When ZrFeH (Pmma) is calculated with r²SCAN, the spin polarisation near the Fermi level is 6.18 %, the largest spin moment on one atom is 1.650 μB, the Poisson's ratio (Hill average) is 0.273, the longitudinal speed of sound in a polycrystal is 5.551 km/s, the transverse speed of sound in a polycrystal is 3.100 km/s and the elastic Debye temperature is 452.2 K.
We ran HSE on a silicon atom occupying an arsenic lattice site (site 1 of 2) in Al3PAsSb (P3m1, trigonal) (1-in-8 replacement) (remark: doubtful) and found that its theoretical widest gap near the Fermi level is 1.040 eV.